Computed values

Calculations on the initially bare monoclinic HfO₂ (1̄11) surface at a HCl coverage of 3.1 nm⁻² (1.31 nm² surface cell) with RPBE//r2SCAN+rVV10 (remark: a rebuilt layer, which a real surface needn't reach) yield a shift of the vacuum level from the unmodified surface, relative to the potential deep in the slab of 0.33 eV.
Calculations on initially clean Si(111)-(2×2) adatom–rest-atom surface after adsorption of 2.6 Br atoms per nm² (1.53 nm² surface cell) with r2SCAN+rVV10 (remark: this method missed its lab check on level shifts) yield a shift of the vacuum level from the unmodified surface, relative to the potential deep in the slab of 0.29 eV.
Calculations on initially clean monoclinic WO₃(001) with 2.8 O atoms per nm² replaced by S (1.08 nm² surface cell) with HSE06//r2SCAN+rVV10 yield a shift of the vacuum level from the unmodified surface, relative to the potential deep in the slab of -0.71 eV.
Calculations on GaN(0001), with NH2 on three in four of the top Ga atoms and NH3 on the rest, after adsorbing 7.6 HCl per nm² (1.05 nm² cell) with r2SCAN+rVV10 (remark: a rebuilt layer, which a real surface needn't reach; the polar slab has an unscreened field) yield a shift of the vacuum level from the unmodified surface, relative to the potential deep in the slab of 0.54 eV.
With HSE06//r2SCAN+rVV10, we obtain for initially bare tetragonal SrTiO3(001), SrO-ended, after adsorbing 2.5 HF per nm² (1.21 nm² cell) a shift of the vacuum level from the unmodified surface, relative to the potential deep in the slab of 1.68 eV.
With rev-vdW-DF2//r2SCAN+rVV10, we obtain for initially unpassivated GaAs(110) with bromine adsorbed to an areal density of 5.9 atoms/nm² (1.35 nm² surface cell) (remark: a rebuilt layer, which a real surface needn't reach; r2SCAN+rVV10 missed its lab check on level shifts) a shift of the vacuum level from the unmodified surface, relative to the potential deep in the slab of 1.09 eV.
Calculations on Cl-terminated Ge(100)-(2×1), one Cl per dimer atom, after substituting F for 0.8 Cl per nm² (1.28 nm² surface cell) with RPBE//r2SCAN+rVV10 (remark: r2SCAN+rVV10 missed its lab check on level shifts) yield a shift of the vacuum level from the unmodified surface, relative to the potential deep in the slab of 0.07 eV.
Calculations on initially bare 4H-SiC(112̄0) slab + 3.7 Cl nm⁻² (1.07 nm² surface cell) with RPBE//r2SCAN+rVV10 (remark: r2SCAN+rVV10 missed its lab check on level shifts) yield a shift of the vacuum level from the unmodified surface, relative to the potential deep in the slab of 0.56 eV.
With RPBE//r2SCAN+rVV10, we obtain for structurally rearranged amorphous SiO₂ carrying free OH groups after adsorbing 2.8 HF molecules per square nanometer (1.45 nm² surface cell) (remark: a rebuilt layer, which a real surface needn't reach; one patch of a glass that a learned potential made) a shift of the vacuum level from the unmodified surface, relative to the potential deep in the slab of 0.37 eV.
Calculations on 6.5 O atoms nm⁻² on initially bare Si₀.₅Ge₀.₅(100) with p(2×2) buckled dimers (1.23 nm² surface cell) with HSE06//r2SCAN+rVV10 (remark: a rebuilt layer, which a real surface needn't reach; one random arrangement of the alloy; r2SCAN+rVV10 missed its lab check on level shifts) yield a shift of the vacuum level from the unmodified surface, relative to the potential deep in the slab of -0.43 eV.
With HSE06//r2SCAN+rVV10, we obtain for amorphous Si₃N₄ with NH₂ and NH (rearranged, 0.9 HCl adsorbed per nm²) (1.16 nm² surface cell) (remark: a rebuilt layer, which a real surface needn't reach; one patch of a glass that a learned potential made; the starting surface has a lower form) a shift of the vacuum level from the unmodified surface, relative to the potential deep in the slab of -0.10 eV.
With r2SCAN+rVV10, we obtain for an initially clean hexagonal La₂O₃(0001) slab in which 7.5 O nm⁻² have each been replaced by 2 F (1.20 nm² surface cell) (remark: a rebuilt layer, which a real surface needn't reach) a shift of the vacuum level from the unmodified surface, relative to the potential deep in the slab of -0.22 eV.
Calculations on AlN(0001), with three F for every four top Al atoms, after replacing 2.0 N per nm² by 3 F each (1.00 nm² cell) with rev-vdW-DF2//r2SCAN+rVV10 (remark: a rebuilt layer, which a real surface needn't reach; the polar slab has an unscreened field) yield a shift of the vacuum level from the unmodified surface, relative to the potential deep in the slab of -0.46 eV.
Calculations on HCl/a-Al₂O₃ (coverage 7.2 nm⁻², clean starting surface) (1.11 nm² surface cell) with RPBE//r2SCAN+rVV10 (remark: a rebuilt layer, which a real surface needn't reach; one patch of a glass that a learned potential made) yield a shift of the vacuum level from the unmodified surface, relative to the potential deep in the slab of 1.07 eV.
With HSE06//r2SCAN+rVV10, we obtain for bare anatase TiO₂(001) after fluorine-for-oxygen substitution (7.0 O nm⁻² replaced, F:O exchange ratio 2:1) (1.28 nm² surface cell) (remark: the starting surface has a lower form) a shift of the vacuum level from the unmodified surface, relative to the potential deep in the slab of 2.31 eV.
Calculations on initially bare rutile SnO2(110), after adsorbing 6.2 H per nm² (1.29 nm² cell) with RPBE//r2SCAN+rVV10 (remark: a rebuilt layer, which a real surface needn't reach; electrons probably enter the slab's conduction band, so it's sensitive to the cell and method; sensitive to the slab's thickness) yield a shift of the vacuum level from the unmodified surface, relative to the potential deep in the slab of -2.08 eV.
Calculations on the initially bare bixbyite Y₂O₃(111) surface at an adsorbed HBr coverage of 9.3 nm⁻² (1.94 nm² surface cell) with r2SCAN+rVV10 (remark: a rebuilt layer, which a real surface needn't reach) yield a shift of the vacuum level from the unmodified surface, relative to the potential deep in the slab of 1.34 eV.
Calculations on the initially clean (111) surface of Cu₂O after 2.4 O per nm² have each been replaced by 2 Cl (1.24 nm² surface cell) with r2SCAN+rVV10 (remark: a rebuilt layer, which a real surface needn't reach) yield a shift of the vacuum level from the unmodified surface, relative to the potential deep in the slab of 0.77 eV.